PBEsol on HSE06 geometries gives a complex of Sc replacing Al and B replacing Al in wurtzite aluminum nitride (charge +1, spin 1/2, about Cs symmetry, nucleus: N with 4 Al at 1.87 to 1.90 Å, 2.91 Å from the atom with the most spin, mean of 2 alike) an a_iso(¹⁴N) of 2.22 MHz, an axial part b of the ¹⁴N hyperfine interaction (A∥ = a_iso + 2b) of 3.14 MHz, a ¹⁴N nuclear quadrupole coupling constant of 0.23 MHz and a net spin within the atom's Voronoi cell of 0.059 electrons.